Simulation summary

r²SCAN+D4 predicts that the (10-1) face of C8F12PtS4 (#14) has a surface energy of 0.09 J/m2. DFT (r2SCAN) gives the (013) surface of ZrCoAs (Pnma) a surface energy of 1.71 J/m2. DFT (r2SCAN) predicts that the (100) face of CaIn2O4 (#227) (a different cut) has a surface energy of 1.10 J/m2. DFT (r2SCAN) gives the (112) face of Ag2Y (#139) a surface energy of 1.15 J/m2. DFT (r2SCAN) predicts that the (10-10) face of AlC2Cr2Ti (#194) has a surface energy of 2.00 J/m2. DFT (r2SCAN) predicts that the (11-1) face of La2MgRu2 (#15) has a surface energy of 0.99 J/m2. DFT (r2SCAN) gives the (001) face of N4Sc4Zr (#87) a surface energy of 1.38 J/m2. DFT (r2SCAN) gives the (101) face of AlCd2CuS4 (#121) a surface energy of 0.51 J/m2. DFT (r2SCAN) gives the (021) face of AgO4PZn (#14) a surface energy of 0.55 J/m2. DFT (r2SCAN) predicts that the (110) surface of LuRu (Pm-3m) has a surface energy of 1.88 J/m2. DFT (r2SCAN) predicts that the (001) face of warwickite BGaMgO4 has a surface energy of 1.14 J/m2. DFT (r2SCAN) gives the (100) face of Ag8BiCd16Ga7S32 (#8) a surface energy of 0.40 J/m2. DFT (r2SCAN) gives the (11-23) surface of Ca2Pd3Cu (R-3m) a surface energy of 1.14 J/m2. DFT (r2SCAN) predicts that the (001) face of BaS5Sn2 (#56) has a surface energy of 0.26 J/m2. DFT (r2SCAN) gives the (33-1) surface of Zn2BeO3 (Cc) a surface energy of 1.25 J/m2. r²SCAN+U+rVV10 predicts that the (101) face of double perovskite CuO6Sr2Te (remark: perhaps lowered by a distortion) has a surface energy of 1.26 J/m2. DFT (PBEsol) gives the (100) face of Si4V5 (#92) a surface energy of 2.34 J/m2. DFT (r2SCAN) predicts that the (10-1) face of InPt (#12) has a surface energy of 1.19 J/m2. r²SCAN+rVV10 gives the (010) face of KSn3Te4 (#65) (a different cut) a surface energy of 0.27 J/m2. DFT (r2SCAN) gives the (001) face of MnRu3Ti4 (#123) a surface energy of 2.02 J/m2. DFT (r2SCAN) gives the (100) face of 3C-IrO3Sr a surface energy of 1.13 J/m2. DFT (r2SCAN) predicts that the (010) face of FeLi3N2 (#72) (remark: may be polar) has a surface energy of 1.42 J/m2. DFT (r2SCAN) gives the (11-21) face of Ni5Sc (#191) a surface energy of 2.12 J/m2. DFT (r2SCAN) predicts that the (10-14) face of B36Sc17Ti (#166) has a surface energy of 3.06 J/m2. r²SCAN+rVV10 gives the (101) face of ordered SrSe0.25S0.75 (#12) a surface energy of 0.55 J/m2. DFT (r2SCAN) gives the (10-11) face of Fe6Ge6Sc (#191) a surface energy of 1.46 J/m2. DFT (r2SCAN) predicts that the (112) face of FeGeSi30 (#1) (without spin polarization) (remark: perhaps lowered by a distortion) has a surface energy of 1.48 J/m2. DFT (r2SCAN) predicts that the (010) face of Ba16Cu32O31S (#44) has a surface energy of 0.91 J/m2. r²SCAN+rVV10 predicts that the (112) surface of Ag2CuSnS4 (I-42m) has a surface energy of 0.62 J/m2. DFT (r2SCAN) gives the (100) surface of SrAuSn3 (I4mm) a surface energy of 0.46 J/m2. DFT (r2SCAN) gives the (10-10) face of GaIrTh (#189) a surface energy of 1.49 J/m2. DFT (r2SCAN) predicts that the (20-23) face of AgGePr (#186) has a surface energy of 1.15 J/m2.